HSE06 gives the (11-20) surface of LiLuSTe [P3m1] (10.2 Å film) a surface energy per unit area of 0.58 J/m^2. WC predicts that a (100)-oriented Au₂Mg₂Y surface [No. 139] (film thickness 4.0 Å) (remark: doubtful: it includes the strain energy of another functional's geometry) has a surface energy per unit area of 1.23 J/m^2.